Computed values

formula; system; method; remark; distance from the attacked Si to the leaving N [Å]; distance from the attacked Si to the molecule's S [Å]; distance from the molecule's S to the transferred H [Å]; distance from the leaving N to the transferred H [Å]
non-crystalline Si2N2O; reaction Si-N + H2S → Si-SH + H-N of one molecule with one Si-N bond, at one 1.72 Å bond picked for a low transition state, with the attacked Si bonded to 1 O and 3 N, and the leaving N to 3 Si at angles of 87° and 122° to the bond, in the product; r²SCAN+rVV10; "a learned potential made the glass; the attacked bond doesn't fully break"; 1.86; 2.28; 2.31; 1.04